Computed values

ZnCdS$_2$ (110) (No. 26), 6.8 Å film by hybrid DFT (HSE06) → surface energy γ 0.36 J m⁻²
TaAt$_4$ (No. 12), S atom occupying an At lattice site ($\mathrm{S_{At}}$) (site 3 of 3), 1 in 24 by TM (remark: doubtful: it includes the strain energy of another functional's geometry) → substitutional energy 0.01 eV
ZrCuGe2 (P4/nmm), Pd substituting for Cu, 1 in 8 by DFT-PBEsol → average DOS within approximately ±0.4 eV of the Fermi level 0.415 states/eV per atom
Ag4Cu3Al (R3m), (11-20) surface, 7.0 Å film by r2SCAN+SOC → vacuum work function 4.21 eV
Rh$_3$RuHf$_4$ (No. 139) by r2SCAN+SOC → average DOS within approximately ±0.4 eV of the Fermi level 0.727 states/eV per atom
CdZn2S2Te (P3m1), neutral Zn-on-Cd antisite, 24-atom cell by DFT (r2SCAN) → calculated largest eigenvalue gap in the neighborhood of the Fermi level 0.687 eV, calculated E$_{LUMO}$ − E$_{HOMO}$ 0.687 eV
Ni2MoGe3 (Pmc21) by r2SCAN+SOC → average DOS within approximately ±0.4 eV of the Fermi level 0.299 states/eV per atom
CoNbP (No. 189) by PET-OMat-S (machine-learned potential) → elastic stiffness c44 120.9 GPa, Poisson's ratio (Voigt–Reuss–Hill average) 0.288, polycrystalline longitudinal sound velocity 6.645 km/s, v$_t$ (polycrystal) 3.626 km/s, elastic Debye temperature θ$_D$ 512.0 K
Al$_4$Cu$_2$Rh (No. 65), Mn atom occupying a Cu lattice site ($\mathrm{Mn_{Cu}}$), 1 in 8 by SOGGA → average DOS within approximately ±0.4 eV of the Fermi level 0.319 states/eV per atom
Al$_3$Ru$_6$Nb$_2$Ti (001) (No. 71), 12.9 Å film by DFT (r2SCAN) → average DOS within approximately ±0.2 eV of the Fermi level 0.390 states/eV per atom
hexagonal FeGe (P6/mmm), Be substituting for Ge (site 2 of 2), 1 in 18 by DFT-PBEsol → cell parameter a 4.883 angstrom, length of lattice vector c 3.969 angstrom, average bond length at the dopant site (6 nearest neighbors) 2.411 angstrom, ΔV$_{atom}$/V$_{atom}$ -0.742 %
WAl5 (P6322) by hybrid DFT (HSE06) → average DOS within approximately ±0.4 eV of the Fermi level 0.149 states/eV per atom
WPd2 (Immm), (100) surface, 6.9 Å film by rMS-RPBEl → vacuum work function 4.47 eV
herzenbergite (tin monosulfide), Rh atom occupying a Sn lattice site ($\mathrm{Rh_{Sn}}$), 1 in 16 by DFT-PBEsol → M$_{tot}$ per cell 1 μ_B, maximum site-projected spin moment 0.369 μ_B
Ru5CoAl6 (P4/mmm), neutral Ru vacancy (site 1 of 3), 24-atom cell by DFT (r2SCAN) → average DOS within approximately ±0.4 eV of the Fermi level 0.665 states/eV per atom
B-Nb2O5 (C2/c), Y substituting for Nb, 12.5% Y by mBEEF → M$_{tot}$ per cell 2 μ_B, maximum site-projected spin moment 0.623 μ_B